With transition-state theory on rev-vdW-DF2//r2SCAN+rVV10, we obtain for the reaction Ru(tmm)(CO)3 → Ru(tmm)(CO)2* + CO* (Ru(tmm)(CO)3 = tricarbonyl(trimethylenemethane)ruthenium) at a full inhibitor layer of octylphosphonic acid (bound by OctPO3H2 → PC8H18O3* + ½ H2; 5.0 per nm²) on bare TiN(100) (1.78 nm² cell, gas at 10 Pa) (remark: not checked against measurements; from a constrained structure, not a true saddle; the final products' energy is unknown; with estimated vibrations) a log10 of the site-normalised net rate (s⁻¹) at 150 °C, parallel reactions not considered of -66.7, a log10 of the site-normalised net rate (s⁻¹) at 250 °C, parallel reactions not considered of -54.4 and a log10 of the site-normalised net rate (s⁻¹) at 350 °C, parallel reactions not considered of -46.0.

With transition-state theory on r2SCAN+rVV10, we obtain for the reaction CH3S* → CH3* + S* at a full inhibitor layer of methanethiol (bound by MeSH → CH3S* + ½ H2; 8.1 per nm²) on W (110), bare (1.48 nm² surface unit cell) (remark: this method missed its lab check on layers' densities and losses; a higher saddle may lie on the way; other bonds change too; the product can fall back, so it assumes a further step that takes 1 s; the products may lie far above their lowest places; with estimated vibrations) a log10 of the site-normalised net rate (s⁻¹) at 150 °C, parallel reactions not considered of -1.1, a log10 of the site-normalised net rate (s⁻¹) at 250 °C, parallel reactions not considered of -0.9, a log10 of the site-normalised net rate (s⁻¹) at 350 °C, parallel reactions not considered of -0.9 and a log10 of the site-normalised net rate (s⁻¹) at 450 °C, parallel reactions not considered of -0.8.

Calculations on the reaction MoCl5 → MoCl4(Cl)* + Cl* (in which the surface's Si-Cl bond parts, with what it took from the surface in brackets) on α-cristobalite SiO2(101) surface with 4.9 Cl atoms per nm² (1.63 nm² periodic slab, gas held at 10 Pa) with transition-state theory on optB88-vdW//r2SCAN+rVV10 (remark: r2SCAN+rVV10 missed its lab check on sticking probabilities; the product can fall back, so it assumes a further step that takes 1 s) yield a log10 of the site-normalised net rate (s⁻¹) at 150 °C, parallel reactions not considered of -12.0, a log10 of the site-normalised net rate (s⁻¹) at 250 °C, parallel reactions not considered of -10.0, a log10 of the site-normalised net rate (s⁻¹) at 350 °C, parallel reactions not considered of -9.3 and a log10 of the site-normalised net rate (s⁻¹) at 450 °C, parallel reactions not considered of -9.7.

With transition-state theory on r2SCAN+rVV10, we obtain for the reaction MoF6 → MoF5* + F* on bare amorphous HfO2 (1.19 nm² cell, gas at 10 Pa) (remark: this method missed its lab check on sticking probabilities; a higher saddle may lie on the way; a lower, reacted state exists; an upper limit; includes a rearrangement of the surface; no saddle was found; one patch of a glass that a learned potential made) a log10 of the site-normalised net rate (s⁻¹) at 150 °C, parallel reactions not considered of 4.2, a log10 of the site-normalised net rate (s⁻¹) at 250 °C, parallel reactions not considered of 4.2, a log10 of the site-normalised net rate (s⁻¹) at 350 °C, parallel reactions not considered of 4.2 and a log10 of the site-normalised net rate (s⁻¹) at 450 °C, parallel reactions not considered of 4.1.

With transition-state theory on r2SCAN+rVV10, we obtain for the reaction HfCp(NMe2)3 → C11H22HfN3* + H* (by C-H scission; HfCp(NMe2)3 = (cyclopentadienyl)tris(dimethylamido)hafnium) at a full inhibitor layer of butyltrihydroxysilane (bound by Si(nBu)(OH)3 → SiC4H11O3* + ½ H2; 5.1 per nm²), less one molecule per cell, on Ru (0001), bare (1.57 nm² periodic slab, gas held at 10 Pa) (remark: not checked against measurements; a higher saddle may lie on the way; a product has no bond to the surface, and might desorb; an unconfirmed saddle; assumes that the H is carried off; the reference layer relaxed to a lower form; with estimated vibrations) a log10 of the site-normalised net rate (s⁻¹) at 150 °C, parallel reactions not considered of -27.4, a log10 of the site-normalised net rate (s⁻¹) at 250 °C, parallel reactions not considered of -23.5 and a log10 of the site-normalised net rate (s⁻¹) at 350 °C, parallel reactions not considered of -20.8.

Calculations on the reaction [C2H5O]* + Ru(tmm)(CO)3 → [C2H5O]Ru(tmm)(CO)2* + CO (Ru(tmm)(CO)3 = tricarbonyl(trimethylenemethane)ruthenium) at a full inhibitor layer of ethanol (bound by EtOH + OH* → C2H5O* + H2O; 3.4 per nm²) on amorphous MoO3, OH coverage 4.1 nm⁻² (native MoOx model) (1.46 nm² periodic slab, gas held at 10 Pa) with transition-state theory on optB88-vdW//r2SCAN+rVV10 (remark: not checked against measurements; a higher saddle may lie on the way; a structure isn't fully relaxed; no saddle was found; one patch of a glass that a learned potential made; the products lie above the transition state; with estimated vibrations) yield a log10 of the site-normalised net rate (s⁻¹) at 150 °C, parallel reactions not considered of -10.8, a log10 of the site-normalised net rate (s⁻¹) at 250 °C, parallel reactions not considered of -8.3 and a log10 of the site-normalised net rate (s⁻¹) at 350 °C, parallel reactions not considered of -6.7.

With transition-state theory on optB88-vdW//r2SCAN+rVV10, we obtain for the reaction HfCp2Me2 → Hf(C5H5)2Me* + Me* (HfCp2Me2 = bis(cyclopentadienyl)dimethylhafnium) at a full inhibitor layer of butanethiol (bound by BuSH → C4H9S* + ½ H2; 6.1 per nm²), less one molecule per cell, on Cu (111), bare (1.48 nm² periodic slab, gas held at 10 Pa) (remark: not checked against measurements; from a constrained structure, not a true saddle; the final products' energy is unknown; with estimated vibrations) a log10 of the site-normalised net rate (s⁻¹) at 150 °C, parallel reactions not considered of -40.8, a log10 of the site-normalised net rate (s⁻¹) at 250 °C, parallel reactions not considered of -33.4 and a log10 of the site-normalised net rate (s⁻¹) at 350 °C, parallel reactions not considered of -28.3.

Calculations on the reaction [C5H7O2]* + Ru(tmm)(CO)3 → [C5H7O2]Ru(tmm)(CO)2* + CO (Ru(tmm)(CO)3 = tricarbonyl(trimethylenemethane)ruthenium) at a full inhibitor layer of acetylacetone (enol) (bound by Hacac → C5H7O2* + ½ H2; 3.3 per nm²), less one molecule per cell, on Mo (110), bare (1.54 nm² periodic slab, gas held at 10 Pa) with transition-state theory on r2SCAN+rVV10 (remark: not checked against measurements; from a constrained structure, not a true saddle; the constraint may raise the top; with estimated vibrations) yield a log10 of the site-normalised net rate (s⁻¹) at 150 °C, parallel reactions not considered of -7.7, a log10 of the site-normalised net rate (s⁻¹) at 250 °C, parallel reactions not considered of -6.8 and a log10 of the site-normalised net rate (s⁻¹) at 350 °C, parallel reactions not considered of -6.1.

With transition-state theory on optB88-vdW//r2SCAN+rVV10, we obtain for the reaction Hf(NEtMe)4 → Hf(NEtMe)3* + NEtMe* (Hf(NEtMe)4 = tetrakis(ethylmethylamido)hafnium) on amorphous Al2O3 surface with 7.2 F atoms per nm² (2.22 nm² periodic slab, gas held at 10 Pa) (remark: r2SCAN+rVV10 missed its lab check on sticking probabilities; includes a rearrangement of the surface; one patch of a glass that a learned potential made; the slab has a lower form) a log10 of the site-normalised net rate (s⁻¹) at 150 °C, parallel reactions not considered of 3.0, a log10 of the site-normalised net rate (s⁻¹) at 250 °C, parallel reactions not considered of 4.0, a log10 of the site-normalised net rate (s⁻¹) at 350 °C, parallel reactions not considered of 4.0 and a log10 of the site-normalised net rate (s⁻¹) at 450 °C, parallel reactions not considered of 4.0.

With transition-state theory on HSE06-D3(BJ)//r2SCAN+rVV10, we obtain for the reaction [C4H9S]* + MoO2Cl2 → Cl* + [C4H9S]MoO2Cl at a full inhibitor layer of butanethiol (bound by BuSH + OH* → C4H9S* + H2O; 5.7 per nm²), less one molecule per cell, on (0001) surface of wurtzite CoO bearing 5.7 bridging OH groups per square nanometre, representing cobalt native oxide (1.40 nm² periodic slab, gas held at 10 Pa) (remark: not checked against measurements; from a constrained structure, not a true saddle; its electronic state is in doubt; other bonds change too; the separated products may be too high; the top may be a constrained point on the way into the layer; with estimated vibrations) a log10 of the site-normalised net rate (s⁻¹) at 250 °C, parallel reactions not considered of -6.1, a log10 of the site-normalised net rate (s⁻¹) at 400 °C, parallel reactions not considered of -4.8 and a log10 of the site-normalised net rate (s⁻¹) at 550 °C, parallel reactions not considered of -4.0.

With transition-state theory on rev-vdW-DF2//r2SCAN+rVV10, we obtain for the reaction Ru(EtCp)(dmpd) → Ru(EtCp)* + dmpd* (Ru(EtCp)(dmpd) = (2,4-dimethylpentadienyl)(ethylcyclopentadienyl)ruthenium) on bare Pt(111) (1.07 nm² cell, gas at 10 Pa) (remark: this method missed its lab check on sticking probabilities; a higher saddle may lie on the way; crowded by its periodic images; its electronic state is in doubt; the adsorbed molecule has a nearly broken bond; the saddle may be that of another motion; with estimated vibrations) a log10 of the site-normalised net rate (s⁻¹) at 150 °C, parallel reactions not considered of -1.9, a log10 of the site-normalised net rate (s⁻¹) at 250 °C, parallel reactions not considered of 1.1, a log10 of the site-normalised net rate (s⁻¹) at 350 °C, parallel reactions not considered of 2.5 and a log10 of the site-normalised net rate (s⁻¹) at 450 °C, parallel reactions not considered of 2.4.

With transition-state theory on rev-vdW-DF2//r2SCAN+rVV10, we obtain for the reaction Ru(tmm)(CO)3 → Ru(tmm)(CO)2* + CO (Ru(tmm)(CO)3 = tricarbonyl(trimethylenemethane)ruthenium) at a full inhibitor layer of butanethiol (bound by BuSH + OH* → C4H9S* + H2O; 5.8 per nm²) on hydroxylated hexagonal La2O3(0001), with 10.0 OH per nm² (1.20 nm² cell, gas at 10 Pa) (remark: not checked against measurements; from a constrained structure, not a true saddle; the final products' energy is unknown; the slab has a lower form; the surface has many forms, and lower ones may exist; with estimated vibrations) a log10 of the site-normalised net rate (s⁻¹) at 150 °C, parallel reactions not considered of -99.1, a log10 of the site-normalised net rate (s⁻¹) at 250 °C, parallel reactions not considered of -80.4 and a log10 of the site-normalised net rate (s⁻¹) at 350 °C, parallel reactions not considered of -67.7.